Computed values

compound  space group  case  method  remark  result
polar orthorhombic (Pca21) HfO2 with Ca on 3.12% of the cation sites and compensating vacancies on 1.56% of the O sites  -  (111) film, 0% epitaxial strain, one Hf31CaO63 SQS supercell  r2SCAN+rVV10  -  average volume per cation 33.29 Å3; average anion off-centering along the polar direction, relative to the fluorite sites 0.276 Å; mean in-plane stress (tensile positive) 0.2 GPa
RuHCl2⁻(g) → RuCl2⁻(g) + H(g)  -  -  ωB97M-V//ωB97X-D3(BJ)  not checked against measurements  energy of dissociation at 0 K 2.21 eV
amorphous SiO2 surface bearing 4.1 OH groups per nm²  -  reaction C6H12BO3* + H* → C6H13BO3 at a full inhibitor layer of pinacolborane (bound by HBpin + H* → BC6H12O2* + H2; 2.8 per nm²), A = 1.45 nm² per cell  transition-state theory on optB88-vdW//r2SCAN+rVV10  r2SCAN+rVV10 missed its lab check on layers' densities and losses; one patch of a glass that a learned potential made; the reference surface relaxed to a lower form; the slab has a lower form  Arrhenius activation energy in the forward direction at 250 °C 1.61 eV; log10 of the forward rate constant in s⁻¹ at 250 °C -3.1; log10(k_rev/s⁻¹) at 250 °C 8.8; activation energy from the local Arrhenius slope for gaseous product desorption at 250 °C 0.81 eV; log10 of the desorption rate constant of the gaseous product in s⁻¹ at 250 °C 9.2
AlEt3 adsorbed on bare Si(100), with buckled dimers (p(2×2))  -  coverage 0.85 per nm², intact  rev-vdW-DF2//r2SCAN+rVV10  the same calculation in r2SCAN+rVV10 missed its lab check; counts from the monomer, though the vapour can be largely dimers; at best metastable, as a reacted form is lower in r2SCAN+rVV10  E_slab+ads − E_slab − E_ads,free -1.37 eV
W  Im-3m  glide on (110) with slip vector 1/2[1-11], 2% biaxial compressive strain in the plane  r²SCAN  -  slip vector magnitude 2.690 Å
reaction of CuCl with H2O2 to form Cu(OOH) and HCl in the gas phase  -  -  ωB97M-V//ωB97X-D3(BJ)  this method missed its lab check on transition metals' reaction enthalpies  ΔH_rxn at 298 K 116.4 kJ/mol; reaction Gibbs energy ΔrG at 100 °C and 1 bar 113.9 kJ/mol; reaction Gibbs energy ΔrG at 200 °C and 1 bar 113.1 kJ/mol; reaction Gibbs energy ΔrG at 300 °C and 1 bar 112.1 kJ/mol; reaction Gibbs energy ΔrG at 400 °C and 1 bar 111.0 kJ/mol
amorphous indium gallium zinc oxide with an atomic ratio of In:Ga:Zn = 1:1:4  -  Zn atom (bonded to 4 O at 1.88 to 2.08 Å) (the 2nd highest in coupling of 3 such), quenched, defect-free, sample ID 2  HSE06 on r2SCAN geometries  such values missed their lab check; a learned potential made the glass  nuclear quadrupole coupling constant C_Q of ⁶⁷Zn -21.8 MHz
HI on Ni/Si-terminated NiSi(111)  -  -  RPBE//rev-vdW-DF2  the same calculation in rev-vdW-DF2 missed its lab check; some starts fell apart, so it may be short-lived  chemisorption or physisorption energy (negative if bound) 0.06 eV